First-principles data

trigonal Cu₇Ni₅ (space group P3m1) | r2SCAN | density of states N(E) averaged over approximately E_F ± 0.4 eV: 0.709 states/eV per atom | largest atomic spin magnetic moment: 0.743 μB